Computed values

| Crystal | Space group | Theory | Remark | Result |
|---|---|---|---|---|
| BeCdSnSiP4 | I-4 | DFT-r2SCAN | - | static permittivity 12.1 |
| AgCo$_{2}$Ni$_{3}$ | No. 123 | rVV10 | - | net moment 0.86 μB per atom |
| SbSnTi$_{2}$Zr$_{2}$ | No. 107 | DFT-PBEsol | without LO-TO splitting | top optical phonon 300 cm⁻¹ |
| Hg$_{2}$I$_{2}$O$_{4}$PSb | No. 6 | DFT (LDA) | - | hole mass (harmonic mean over directions) 0.858 m_e |